First-principles data

Formula, Symmetry, Case, Theory, Minimum distance between the two tungsten atoms [Å]
monoclinic Mn6Co6WGe5, Cm, small pair separation, PBEsol, 3.029